First-principles data

With hybrid DFT (HSE06), we obtain for Hg3MgS2Se2 [R3m] a computed minimum vertical band gap of 0.503 eV.
Calculations on hafnium tin sulfide (HfSn2S6) [C2/m] with DFT (PBEsol) yield a computed bandgap energy of 0.6 eV.
Calculations on AuCoO2 [P63/mmc] (-1.5% uniaxial strain along [0001]) with DFT (PBEsol) yield an average volume per atom of 11 Å³/atom.
Calculations on BiTiPbNaO6 [F-43m] with DD-r2SCANH yield a computed bandgap energy of 2.7 eV.
Calculations on FeCuNi5 [Imm2] with DFT (PBEsol) yield a computed bandgap energy of 0.0 eV.
Calculations on zirconium tin sulfide (ZrSnS4) [P-4m2] (-2% [001] uniaxial strain) with DFT (r2SCAN) yield an average volume per atom of 24 Å³/atom.
Calculations on C3H6MoN2O6 [P2_1/m] with r2SCAN+rVV10 (remark: doubtful: the result may have an error that comes from the set-up or the analysis) yield a directionally averaged hole effective mass (harmonic mean) of 6.938 m_e.
With HSE06+BSE, we obtain for aluminum tantalum niobium oxide (Al2TaNbO8) [P-1] a binding energy E_b of the lowest-energy direct exciton of 0.727 eV and a refractive index n at 589 nm with electron-hole interaction of 2.246.
With DFT (r2SCAN), we obtain for SnGe2SiSe8 [P-4] ((100) in-plane biaxial strain of +1%) a strain energy per atom of 0.818 meV per atom and a ⟨σ_∥⟩ (tension positive) of 0.483 GPa.
With SevenNet-0 (machine-learned potential), we obtain for SnV4C2Se [P-6m2] a bulk modulus of 178 GPa.
Calculations on yttrium scandium antimonide (Y5ScSb6) [C2/m] ((001) in-plane biaxial strain of +0.75%) with HLE17 yield a computed bandgap energy of 0.0 eV.
Calculations on intermetallic Sc3RuIr2Al3 [P-62m] (-1.2% [0001] uniaxial strain) with vdW-DF3-opt1 yield an average volume per atom of 16 Å³/atom.
With DFT (PBEsol), we obtain for CaPdAgSn2 [C2] a computed bandgap energy of 0.0 eV.
Calculations on Cd6La2SiGe [Amm2] with hybrid DFT (HSE06) yield an enthalpy of formation of -0.4 eV per atom.
Calculations on NbTl2O3F [I4mm] with LAK (remark: doubtful) yield a CBM effective mass of 0.51 m_e.
With DFT (PBEsol), we obtain for intermetallic VRhCoIr [Pmmm] ((001) in-plane biaxial strain of +0.8%) a DOS near E_F (about ±0.2 eV) of 0.645 states/eV per atom, an avg. Fermi velocity v_F of 3.999 10⁵ m/s, a strain energy per atom of 2.600 meV per atom and a ⟨σ_∥⟩ (tension positive) of 4.074 GPa.